First-principles data

| Crystal | Space group | System | observed | Functional | Computed energy gap [eV] |
|---|---|---|---|---|---|
| monoclinic AlGa4AsSb4 (010) | Cm, No. 8 | t_film = 8.5 Å | - | HSE06 hybrid DFT | 1.29 |
| Te2Se | R3m | sheet, 2 layers | - | TASK | 0.72 |
| rhombohedral Mo2V3 | R-3m, No. 166 | - | - | WC | 0.00 |
| orthorhombic cesium calcium bromide (110) | Cmcm, No. 63 | t_film = 12.4 Å | - | HISS | 5.76 |
| Ag3Cu2 | P4mm | (110) surface, 8.1 Å film | - | MS-PBEl | 0.00 |
| orthorhombic HfAg2BaSe4 | I222, No. 23 | - | - | HSE03 | 1.47 |
| orthorhombic Ca2PN3 (001) | Cmce, No. 64 | t_film = 5.6 Å | - | HSE06 hybrid DFT | 3.14 |
| auricupride (Cu3Au) | - | (311) slab, t_film = 4.5 Å | bulk Cu3Au (Pm-3m): band gap = 0 eV (a metal, no gap) | r2SCAN+SOC | 0.00 |
| monoclinic PtCo3Pd4Fe | Cm, No. 8 | - | - | HISS | 0.00 |
| orthorhombic Ru3TiP2 | Pmc21, No. 26 | - | - | HSE06 hybrid DFT | 0.00 |
| Cs2Se | Fdd2 | (010) surface, 4.8 Å film | - | HSE06 hybrid DFT | 2.19 |
| monoclinic Y6As5Bi | C2/m, No. 12 | - | - | HSE06 hybrid DFT | 0.00 |
| trigonal Al3AgTi2 (11-20) | P3m1, No. 156 | t_film = 4.4 Å | - | HSE06 hybrid DFT | 0.00 |
| Ta3C2 | R-3c | - | - | HSE03 | 0.00 |
| Y2AuAg3 | P4mm | (110) surface, 5.2 Å film | - | r2SCAN meta-GGA | 0.00 |
| tetragonal InPd7Ge2 | I4/mmm, No. 139 | - | - | OFR2 | 0.00 |